Calculated properties

Crystal	Case	Method	Mean length of the stretching bonds [Å]
(101) surface of α-cristobalite SiO₂ with 4.9 Q³ silanols/nm²	band of the O-H stretch of OH bonded to Hf (the 2nd highest in wavenumber of 3 such; one mode per cell) at the reacting site before the step Hf-O-H* + Ti(OMe)4 → Hf-O-Ti(OMe)3* + MeOH (earlier: HfCl4 binds at O-H and loses Cl as HCl, then H2O replaces the grafted group's Cl with OH, releasing HCl (three times)), cell area 1.6 nm²	PBEsol	0.969